Compound, System, Functional, Remark, VBM depth below vacuum [eV]
HfSnS4, 2D form, DFT (PBEsol), -, 6.62
Sc2SeTe2, 2D form, DFT (PBEsol), -, 5.16
BaPbSn2F8, "2D form, isotropic in-plane strain of +1.5%", DFT (PBE), -, 6.02
CdSn5O6, 2D form, DFT (PBE), doubtful, 4.50
CdO, "sheet, +1.2% biaxial strain in its plane", rSCAN, -, 4.39
Pt2Se3S, 2D form, HSE06@PBE, -, 6.24
AlIn4GaTe3Se3, 2D form, HSE06@PBE, doubtful, 5.86
Ga2SeS, sheet, DFT (LDA), doubtful, 6.21
SnCdO2, 2D form, HSE06@PBE, doubtful, 4.49
BiSbSeTe2, "2D form, isotropic in-plane strain of +1%", DFT (PBE), doubtful, 5.14
Ge2SSe, "sheet, +2.4% biaxial strain in its plane", DFT (PBE), -, 4.99
cadmium chloride, 2D form, PBEsol+D3(BJ), -, 7.85
MoSSe, "2D form, isotropic in-plane strain of +3%", rSCAN, doubtful, 5.35
molybdenum dioxide, "2D form, isotropic in-plane strain of +1%", DFT (r2SCAN), -, 6.80
WMoS3Se, "2D form, -0.8% in-plane uniaxial strain perpendicular to the shortest lattice vector", PBE0@PBE, doubtful, 6.43
Hf3Se5S, "2D form, isotropic in-plane strain of +2.4%", TPSS, -, 5.97
HfSSe, "2D form, isotropic in-plane strain of +0.75%", HSEsol, doubtful, 6.21
molybdenum ditelluride, 2D form, hybrid DFT (HSE06), -, 5.20
GeBiInTe4, 2D form, DFT (PBE), doubtful, 5.17
InGaSSe, 2D form, rSCAN, -, 6.24
As3In2GaSe6Te3, "sheet, on the lattice of Sb3In2GaSe6Te3", DFT (PBE), doubtful, 4.95
lead selenide, "2D form, +1% in-plane uniaxial strain perpendicular to the shortest lattice vector", DFT (PBEsol), -, 4.40
lead(II) oxide, "2D form, isotropic in-plane strain of +1%", HSE06@PBE, -, 5.44
LaOBiS2, "2D form, isotropic in-plane strain of +1%", RPBE, -, 5.26
Cd3Pb2SiCl18, 2D form, DFT (PBEsol), -, 7.64
HfZrS4, "sheet, +1.5% biaxial strain in its plane", MS2, -, 6.84
Sc2Sb4Te9, 2D form, RPBE, -, 4.75
antimony, 2D form, hybrid DFT (HSE06), "doubtful: the k-points may have missed a band edge, or a crossing of bands", 4.09
GeSSe, "2D form, constrained to the SnSSe lattice", DFT (PBE), doubtful, 6.33
zinc oxide, 2D form, PBE+D4+U, -, 4.51
HfZrO3Te, "sheet, -1% uniaxial strain along a shortest lattice vector", DFT (PBE), doubtful, 5.16
tin monosulfide, "2D form, εxx = +3.2%, other strain components zero, x ∥ shortest lattice vector", hybrid DFT (HSE06), "doubtful: the k-points may have missed a band edge, or a crossing of bands", 4.95